| Crystal | Space group | System | measured | Method | Remark | Specific surface energy [J m⁻²] |
|---|---|---|---|---|---|---|
| Pd | Fm-3m | (001) surface, 3.9 Å film | Pd (fcc, Fm-3m): mean surface energy 2.1 J/m² | MEAM (force field) | - | 1.73 |
| Ir2SbAsS2 | P2_1 | (001) facet, 5.9 Å film | - | PET-OMAD-S+D3(BJ) (machine-learned potential) | - | 1.82 |
| PdNiSi2 | Pmn2_1 | (010) facet, 16.0 Å film | - | SevenNet-0 (machine-learned potential) | - | 1.14 |
| GeSc2Se2Te2 | Imm2 | (100) facet, 5.7 Å film | - | rVV10 | doubtful: it includes the strain energy of another functional's geometry | 0.28 |